DFT results

Q: What does r2SCAN meta-GGA give for the substitutional Ag-F pair (both on Cu sites) in Cu in Fm-3m, No. 225 (cell with 108 lattice sites, actual separation 4.14 Å, nominal site separation 4.37 Å, 2 mutual host neighbours)?
A: The relaxation volume change ΔV_rel on pairing is -0.1 Å^3, the max. displacement of a matrix atom is 0.08 Å, the Bader charge on Ag is -0.17 e, the nearest Ag–Cu separation is 2.58 Å, the off-center displacement of Ag is 0.01 Å and the Bader charge on F is -0.75 e.